First-principles data

Q: What does r2SCAN meta-GGA give for K2TlAsBr6 (R3) (on the lattice of K2TlAsCl6)?
A: The nearest-neighbor distance averaged over all atoms is 2.747 Å and the average Br-site bond length (first coordination sphere) is 2.611 Å.

Task: estimate the TM result for Ga3AlBP5 (R3m) (-2.25% uniaxial strain along [11-20], other dimensions held).
Answer: computed Eg^dir 0.847 eV

Task: estimate the DFT (PBEsol) result for Pb4SnTe5 (Immm).
Answer: formation energy per atom -0.36 eV per atom

Q: What does DFT (PBEsol) give for AgVF6 (#12) (uniaxial strain ∥ [010]: +2%)?
A: The strain energy per atom is 0.176 meV atom⁻¹ and the uniaxial stress (tension positive) is 0.200 GPa.